hexagonal Au4Ga6Rb (space group #187) / PET-OMat-S (machine-learned potential) / energy of formation: -0.26 eV per atom
orthorhombic ordered In0.5Ga0.5P0.75As0.25 (space group #25) / WC / energy of formation: -0.26 eV per atom
rhombohedral ordered PtGe0.25Si0.75 (space group #160) / r2SCAN (remark: doubtful: it includes the strain energy of another functional's geometry) / energy of formation: -0.47 eV per atom
AgInO2 (space group R-3m) / MACE-MPA-0 (machine-learned potential) / energy of formation: -1.06 eV per atom
trigonal ordered K1.5Na0.5TeO3 (space group #147) / MS2 / energy of formation: -1.62 eV per atom
YAl3Ga2N6 (space group P3m1) / PBE / energy of formation: -0.72 eV per atom
Ga2AlSbAs2 (space group I-4m2) / PBE / energy of formation: -0.30 eV per atom
trigonal Au3Cu3SbSn5 (space group #156) / MACE-MPA-0 (machine-learned potential) / energy of formation: -0.10 eV per atom
monoclinic AlGa5N3Sb3 (space group #6) / MACE-MPA-0 (machine-learned potential) / energy of formation: -0.12 eV per atom
orthorhombic arsenic(III) chloride (space group #19) / MACE-MPA-0+D3(BJ) (machine-learned potential) / energy of formation: -0.91 eV per atom
trigonal CoNiPd (space group #156) / optB88-vdW (remark: doubtful: it includes the strain energy of another functional's geometry) / energy of formation: 0.11 eV per atom
trigonal germania (space group #164) / PBE+D3 (remark: doubtful: it includes the strain energy of another functional's geometry) / energy of formation: -1.56 eV per atom [measured: GeO2 (hexagonal, P3121): formation enthalpy -132.58 kcal/mol (298 K, fluorine bomb calorimetry)]
rhombohedral silver(I) nitrate (space group #167) / PBE (remark: doubtful) / energy of formation: -0.28 eV per atom [measured: AgNO3 (Pbca): formation enthalpy -0.2579 eV/atom (298 K)]
Ga3AlO6 (space group Cm) / PBEsol / energy of formation: -2.26 eV per atom
tetragonal O6SnSr2Zr (space group #123) / PBEsol / energy of formation: -2.85 eV per atom
monoclinic GeNi3Pd3Si2 (space group #6) / WC (remark: doubtful: it includes the strain energy of another functional's geometry) / energy of formation: -0.57 eV per atom